1. h-BN [P63/mmc], B-site Be adjacent to B-site Si, defect charge +1, spin quantum number S = 1/2, quasi-C1 symmetry, lattice fixed at experiment: PBEsol on HSE06 geometries net spin on all the B atoms -0.01 electrons, net spin on all the Be atoms 0.00 electrons, net spin on all the N atoms 1.01 electrons, net spin on all the Si atoms 0.00 electrons